When monoclinic KMnS2 (C2/c) (ε_[100] = -0.8%, uniaxial) is calculated with PBEsol, the total magnetic moment per atom is 0.5 μ_B/atom.
We ran PBE on CoCu (P-6m2) (+0.8% uniaxial strain along [11-20]) and found that its total magnetic moment per atom is 0.8 μ_B/atom.
We ran r²SCAN on hexagonal Cs2RbCr2F9 (P63/mmc) and found that its total magnetic moment per atom is 0.0 μ_B/atom.
We ran LAK on Ruddlesden–Popper SRO327 (I4/mmm) and found that its total magnetic moment per atom is 0.3 μ_B/atom.
We ran r²SCAN on orthorhombic LiCuMnF4 (Imma) and found that its total magnetic moment per atom is 0.7 μ_B/atom.
We ran PBE on monoclinic ZrV3O8 (C2/m) (ε_[010] = -1%, uniaxial) and found that its total magnetic moment per atom is 0.2 μ_B/atom.
When Fe4Co3Ni (Cmmm) (-1% biaxial strain in the (001) plane) is calculated with WC, the total magnetic moment per atom is 2.1 μ_B/atom.
We ran PBEsol on rhombohedral Co2AgCu2 (R-3m) (+2.25% shear deformation between [0001] and [1-100]) and found that its total magnetic moment per atom is 0.6 μ_B/atom.